Computed values

Formula & System & Method & Remark & log10 of the forward rate constant from the adsorbed state (s⁻¹) at 250 °C \\
\hline
amorphous HfO₂ surface with an OH density of 6.7 nm⁻² & reaction O-H* + Ru(EtCp)2 → O-Ru(EtCp)* + EtCpH (Ru(EtCp)2 = bis(ethylcyclopentadienyl)ruthenium) at a full inhibitor layer of ethanol (bound by EtOH + OH* → C2H5O* + H2O; 5.9 per nm²), 1.19 nm² cell, gas at 10 Pa & transition-state theory on optB88-vdW//r2SCAN+rVV10 & not checked against measurements; from a constrained structure, not a true saddle; one patch of a glass that a learned potential made; with estimated vibrations & -51.6 \\
non-crystalline Si₃N₄ with 4.3 surface NH₂ and 4.3 surface NH per square nanometer & reaction [C2H3O2]* + Hf(NO3)4 → NO3* + [C2H3O2]Hf(NO3)3 at a full inhibitor layer of acetic acid (bound by AcOH + NH2* → C2H3O2* + NH3; 4.3 per nm²), less one molecule per cell,, 1.16 nm² cell, gas at 10 Pa & transition-state theory on HSE06-D3(BJ)//r2SCAN+rVV10 & not checked against measurements; from a constrained structure, not a true saddle; its edge-sharing tetrahedra may be unusually reactive; one patch of a glass that a learned potential made; the slab has a lower form; with estimated vibrations & -9.1 \\
amorphous SiO₂ surface with an OH density of 4.1 nm⁻² & reaction O-H* + Ru(EtCp)(dmpd) → O-Ru(EtCp)* + Hdmpd (Ru(EtCp)(dmpd) = (2,4-dimethylpentadienyl)(ethylcyclopentadienyl)ruthenium) at a full inhibitor layer of butylphosphonic acid (bound by BuPO3H2 + OH* → PC4H10O3* + H2O; 3.4 per nm²), 1.45 nm² cell, gas at 10 Pa & transition-state theory on optB88-vdW//r2SCAN+rVV10 & not checked against measurements; from a constrained structure, not a true saddle; one patch of a glass that a learned potential made; the slab has a lower form; with estimated vibrations & -18.5 \\
amorphous Al₂O₃ surface with an OH density of 7.2 nm⁻² & reaction O-H* + HfCl4 → O-HfCl3* + HCl at a full inhibitor layer of ethanol (bound by EtOH + OH* → C2H5O* + H2O; 5.4 per nm²), 1.11 nm² cell, gas at 10 Pa & transition-state theory on rev-vdW-DF2//r2SCAN+rVV10 & not checked against measurements; one patch of a glass that a learned potential made; the slab has a lower form; with estimated vibrations & 3.4 \\